## [Cu(CH4N2S)(H2O)3]+ in water, tetrahedral, singlet, ligand bound by 1 S; ligand, in any protonation state: thiourea
B3LYP-D4/C-PCM with 12 explicit outer waters results
average distance between Cu and the ligand's coordinating S: 2.234 angstrom
average Cu–OH₂ bond length: 2.199 angstrom
total number of HBs donated to the outer solvating waters: 6
no. of H-bonds accepted from outer H₂O: 3